{"formula": "beta-gallium oxide", "sg": "C2/m, monoclinic", "case": "Sb_Ga, 4i Wyckoff site, 6 O neighbours, mean distance 2.00 Å, chemical potentials set to the elemental phases", "xc": "r2SCAN with HSE06 band edges", "remark": "not checked against measurements", "formation energy with the Fermi level at midgap [eV]": 1.14, "defect charge state q (EF at midgap) [e]": 2}
{"formula": "orthorhombic HfAl", "sg": "Cmcm, orthorhombic", "case": "V_Al", "xc": "RPBE + transition-state theory with r2SCAN vibrations", "remark": "the same calculation in r2SCAN missed its lab check on diffusion in compounds", "base-10 logarithm of the a-axis defect diffusivity in cm²/s at 300 °C": -15.4}
{"formula": "Al–La pair (neutral atoms, isolated)", "case": "zero of energy at infinitely separated atoms, lowest electronic state obtained", "xc": "scalar-relativistic r2SCAN", "remark": "not checked against measurements", "two-body interaction energy at 0.6 Å separation [eV]": 777.3, "two-body interaction energy at 0.7 Å separation [eV]": 468.0, "two-body interaction energy at 0.8 Å separation [eV]": 291.8}
{"formula": "non-crystalline In–Ga–Zn oxide with [In]:[Ga]:[Zn] = 2:1:1", "case": "O atom (bonded to 1 In and 2 Zn; 2.75 Å from the defect) at interstitial H (charge -1; as H on metal; nearest metals In at 1.8 Å, Zn at 2.0 Å, In at 2.8 Å, In at 2.9 Å and Ga at 2.9 Å)", "xc": "r²SCAN", "remark": "such values missed their lab check; a learned potential made the glass; usually not the lowest form at this charge", "¹⁷O quadrupolar coupling constant C_Q [MHz]": 3.01, "EFG tensor asymmetry": 0.73}
{"formula": "free-standing (001) slab of monoclinic (P21/c) HfO2 with 6 cation layers", "case": "2×1 cell, bare, doped with 2 N for O and 1 O vacancy per 53 Å² cell, dopants in the outermost cation layer", "xc": "LDA on r2SCAN+rVV10 geometries", "remark": "not checked against measurements", "E_sol (NH3 in, H2O out) [eV per N]": 2.394, "doping-induced change in the vacuum level difference (dopant-side surface minus opposite surface) [eV]": -0.09}
{"formula": "amorphous hydrogenated carbon (a-C:H) containing 36 at.% hydrogen (C96H54 model)", "case": "one NH3 molecule, lowest-energy interstitial site of one cell, centre 2.12 Å from the nearest pristine host atom, shortest contact with the host H···C 2.11 Å, static configuration", "xc": "r2SCAN+rVV10", "remark": "the glass is a bond-switching model; for the intact gas, which may also react with the glass", "harmonic wavenumber ν̃ of the highest-frequency guest mode in a rigid glass matrix [cm⁻¹]": 3500, "harmonic vibrational frequency of the guest's 2nd highest mode with the glass atoms frozen [cm⁻¹]": 3480, "guest harm. vib. freq. (3rd highest, glass fixed) [cm⁻¹]": 3400, "4th highest harmonic frequency from the guest-only partial Hessian [cm⁻¹]": 1640, "5th highest harmonic frequency from the guest-only partial Hessian [cm⁻¹]": 1640, "6th highest harmonic frequency from the guest-only partial Hessian [cm⁻¹]": 1180}
{"formula": "surface reaction CH2NH2_ads → CH2NH_ads + H_ads on single-crystal Ir(111)", "xc": "harmonic transition-state theory on RPBE//rev-vdW-DF2", "log10 kf(200 °C) in s⁻¹": 1.2, "log10 kf(300 °C) in s⁻¹": 3.3, "log10 kf(400 °C) in s⁻¹": 4.7, "log₁₀(k_−1/s⁻¹), reverse step, per site with θ = 1 for each reacting adsorbate, T = 300 °C": 4.5}
{"formula": "CH3CH2CHC* on Al-terminated θ-CuAl2(001)", "xc": "rev-vdW-DF2", "smallest bond length between C of the adsorbate and Al of the surface [Å]": 1.99, "longest intra-adsorbate C-C bond length [Å]": 1.53}
{"formula": "monoclinic (P21/c) HfO2 with Al on 6.25% of the cation sites and P on 6.25% of the cation sites", "case": "stress-free, one quasi-random Hf28Al2P2O64 cell", "xc": "r2SCAN+rVV10", "crystal density [g cm⁻³]": 9.323, "effective polar-mode frequency [cm⁻¹]": 349}
{"formula": "amorphous In-Zn-O with In:Zn = 5:1", "case": "O atom (neighbours Zn at 2.03 Å (which has 4 O), In at 2.15 Å (5 O), In at 2.28 Å (5 O), In at 2.32 Å (5 O); 2.6 Å from the defect) at an O vacancy (charge +2; the missing O was bonded to 4 In and 1 Zn; nearest metals Zn at 2.2 Å, In at 2.5 Å, In at 2.6 Å, In at 2.7 Å and In at 2.8 Å)", "xc": "LAK on r2SCAN geometries", "remark": "such values missed their lab check; a learned potential made the glass", "¹⁷O quadrupolar coupling constant C_Q [MHz]": 1.34, "EFG tensor asymmetry": 0.84}
{"formula": "SiF3 on the Ni/Si-terminated NiSi(010) surface (b < a < c setting)", "xc": "rev-vdW-DF2", "remark": "this method missed its lab check", "formation energy relative to HF(g), SiH4(g) and H2(g) [eV]": -4.53}
{"formula": "Sn(NMe2)4 adsorbed on Si(100)-(2×1), with one OH and one H on each dimer, and every OH on the same side of the row", "case": "not dissociated, surface concentration 0.85E14 cm-2", "xc": "r2SCAN+rVV10", "remark": "not checked against measurements; at best metastable, as a reacted form is lower in r2SCAN+rVV10", "adsorption energy (negative if bound) [eV]": -1.19}